PET-OMAD-S (machine-learned potential) predicts that CaMg4Ge3 [P4/mmm] (remark: without LO-TO splitting) has a highest Γ-point phonon frequency of 286 1/cm.
r2SCAN gives ScMoN3 [Cmcm] (remark: without LO-TO splitting) a highest Γ-point phonon frequency of 932 1/cm.